Calculated properties

According to PBEsol, Fe3Ni2 (space group #123) has a mass density of 8.725 g/cm³, an avg. NN distance r_NN of 2.451 Å, an a-axis lattice constant of 2.451 Å, a lattice parameter c of 18.05 Å and a mean first-shell distance at the Fe site of 2.613 Å.
At the r2SCAN level, IrCuO3 (space group C2/m) shows a mass density of 8.901 g/cm³, an avg. NN distance r_NN of 1.935 Å, an a-axis lattice constant of 5.341 Å, a unit-cell parameter b of 8.349 Å, a lattice parameter c of 5.674 Å and a ∠(a, c) of the conventional cell of 116.4 °.
According to r2SCAN, ScGa (space group #62) has a mass density of 4.801 g/cm³, an avg. NN distance r_NN of 2.689 Å, an a-axis lattice constant of 7.436 Å, a unit-cell parameter b of 3.896 Å, a lattice parameter c of 5.476 Å and a ⟨d⟩ from the Ga site to its 2 NNs of 2.524 Å.
At the r²SCAN+D3(BJ) level, As2STe2 (space group P2/m) shows a mass density of 5.695 g/cm³, an avg. NN distance r_NN of 2.630 Å, an a-axis lattice constant of 6.704 Å, a unit-cell parameter b of 3.915 Å, a lattice parameter c of 9.873 Å and a ∠(a, c) of the conventional cell of 100.4 °.
According to PBEsol, Zn5Sc3 (space group #65) has a mass density of 5.659 g/cm³, an avg. NN distance r_NN of 2.748 Å, an a-axis lattice constant of 6.642 Å, a unit-cell parameter b of 9.148 Å, a lattice parameter c of 4.460 Å and a mean first-shell distance at the Zn site of 2.932 Å.
At the PBEsol level, Mn2Fe3Pd2Ni3 (space group #123) shows a mass density of 9.119 g/cm³, an avg. NN distance r_NN of 2.514 Å, an a-axis lattice constant of 2.630 Å, a lattice parameter c of 17.54 Å and a ⟨d⟩ from the Pd site to its 12 NNs of 2.654 Å.
At the r²SCAN+D3(BJ) level, ordered MoSe1.5Te0.5 (space group #2) (P-1 site ordering, fraction of unlike pairs = 46%) shows a mass density of 6.934 g/cm³, an avg. NN distance r_NN of 2.568 Å, an a-axis lattice constant of 6.666 Å, a unit-cell parameter b of 6.835 Å and a lattice parameter c of 7.189 Å.
At the r2SCAN level, Y4LuSb5 (space group #87) shows a mass density of 6.391 g/cm³, an avg. NN distance r_NN of 3.077 Å, an a-axis lattice constant of 9.783 Å, a lattice parameter c of 6.187 Å and a ⟨d⟩ from the Lu site to its 6 NNs of 3.072 Å.
At the r2SCAN level, GaGeP (space group #156) shows a mass density of 4.541 g/cm³, an avg. NN distance r_NN of 2.367 Å, an a-axis lattice constant of 3.908 Å, a lattice parameter c of 9.586 Å and a ⟨d⟩ from the Ga site to its 4 NNs of 2.393 Å.
According to r²SCAN+rVV10, ZrSnS2Se2 (space group #12) has a mass density of 4.807 g/cm³, an avg. NN distance r_NN of 2.620 Å, an a-axis lattice constant of 13.89 Å, a unit-cell parameter b of 3.720 Å, a lattice parameter c of 6.509 Å and a ∠(a, c) of the conventional cell of 117.4 °.
According to r2SCAN, HfMnCoRh (space group #216) (uniaxially strained by -0.5% along [001]) has a mass density of 11.06 g/cm³, an avg. NN distance r_NN of 2.681 Å, a shortest Hf–neighbor distance in the first coordination shell of 2.681 Å, a longest Hf–neighbour distance in the first coordination sphere of 2.681 Å and a mean transverse strain ε_trans of 0.197 %.
According to r2SCAN, InAl4P4As (space group #82) has a mass density of 3.202 g/cm³, an avg. NN distance r_NN of 2.394 Å, an a-axis lattice constant of 8.838 Å, a lattice parameter c of 5.598 Å and a ⟨d⟩ from the In site to its 4 NNs of 2.549 Å.
According to r2SCAN, Y4PSe2O (space group #10) has a mass density of 5.507 g/cm³, an avg. NN distance r_NN of 2.659 Å, an a-axis lattice constant of 6.648 Å, a unit-cell parameter b of 3.873 Å, a lattice parameter c of 6.937 Å and a ∠(a, c) of the conventional cell of 108.9 °.
At the r2SCAN level, W3CAs (space group Cmcm) shows a mass density of 15.47 g/cm³, an avg. NN distance r_NN of 2.194 Å, an a-axis lattice constant of 3.122 Å, a unit-cell parameter b of 11.05 Å, a lattice parameter c of 7.943 Å and a ⟨d⟩ from the W site to its 2 NNs of 2.102 Å.
At the r2SCAN level, In2BiP (space group #115) shows a mass density of 6.161 g/cm³, an avg. NN distance r_NN of 2.686 Å, an a-axis lattice constant of 4.458 Å, a lattice parameter c of 6.370 Å and a ⟨d⟩ from the P site to its 4 NNs of 2.628 Å.
According to r2SCAN, Ga4NAs2Sb (space group #160) has a mass density of 5.509 g/cm³, an avg. NN distance r_NN of 2.294 Å, an a-axis lattice constant of 3.906 Å, a lattice parameter c of 38.63 Å and a mean first-shell distance at the Ga site of 2.404 Å.
According to r2SCAN, WTiTa2O8 (space group #8) has a mass density of 7.825 g/cm³, an avg. NN distance r_NN of 1.907 Å, an a-axis lattice constant of 12.59 Å, a unit-cell parameter b of 3.926 Å, a lattice parameter c of 6.653 Å and a ∠(a, c) of the conventional cell of 111.3 °.
According to r2SCAN, Ag4InSn2Sb (space group #139) has a mass density of 7.954 g/cm³, an avg. NN distance r_NN of 2.848 Å, an a-axis lattice constant of 5.743 Å, a lattice parameter c of 11.46 Å and a ⟨d⟩ from the Ag site to its 6 NNs of 2.870 Å.
At the HSE06 level, SiO2 (space group I41/amd) shows a mass density of 3.912 g/cm³, an avg. NN distance r_NN of 1.753 Å, an a-axis lattice constant of 3.484 Å, a lattice parameter c of 8.403 Å and a minimum pair distance r_min around Si sites of 1.753 Å. Experiment gives SiO2 (amorphous, fused quartz) a density of 2200 kg/m³ (298 K).
According to PBEsol, PbCoS2 (space group #129) (collinear AFM, moments changing sign from one (100) plane to the next) has a mass density of 7.420 g/cm³ and an avg. NN distance r_NN of 2.400 Å.
At the r2SCAN level, Zr4AuC2As (space group #187) shows a mass density of 8.185 g/cm³, an avg. NN distance r_NN of 2.471 Å, an a-axis lattice constant of 3.428 Å, a lattice parameter c of 13.18 Å and a ⟨d⟩ from the Zr site to its 3 NNs of 2.353 Å.
According to r2SCAN, CuInGe2O6 (space group #146) has a mass density of 6.466 g/cm³, an avg. NN distance r_NN of 1.919 Å, an a-axis lattice constant of 5.046 Å, a lattice parameter c of 14.66 Å and a ⟨d⟩ from the Ge site to its 6 NNs of 1.912 Å.
At the r2SCAN level, LaFeCo (space group #74) shows a mass density of 8.137 g/cm³, an avg. NN distance r_NN of 2.723 Å, a unit-cell parameter b of 5.601 Å and a ⟨d⟩ from the La site to its 16 NNs of 3.129 Å.
According to r2SCAN, MgCu8 (space group #139) has a mass density of 8.140 g/cm³, an avg. NN distance r_NN of 2.509 Å, an a-axis lattice constant of 7.717 Å, a lattice parameter c of 3.650 Å and a ⟨d⟩ from the Cu site to its 12 NNs of 2.571 Å.